First-principles data

When Be on Al's site next to a vacancy of N in wurtzite AlN [P63mc] (charge -1, spin 1/2, about Cs symmetry, nucleus: Al with 4 N at 1.86 to 1.91 Å, 5.86 Å from the atom with the most spin, mean of 2 alike) is calculated with HSE06 (remark: the isotropic part lacks core polarization), the smallest-magnitude principal value of the ²⁷Al hyperfine tensor is 14.5 MHz, the aluminum-27 A-tensor principal value ranked second by magnitude is 14.7 MHz and the principal ²⁷Al hyperfine coupling of largest magnitude is 18.8 MHz. When Rh on Al's site in α-Al2O3 [R-3c] (charge +2, spin 1, about C1 symmetry, nucleus: Al with 6 O at 1.81 to 2.03 Å, 2.88 Å from the atom with the most spin) is calculated with HSE06 (remark: the isotropic part lacks core polarization), the smallest-magnitude principal value of the ²⁷Al hyperfine tensor is 3.32 MHz, the aluminum-27 A-tensor principal value ranked second by magnitude is 3.41 MHz and the principal ²⁷Al hyperfine coupling of largest magnitude is 6.69 MHz.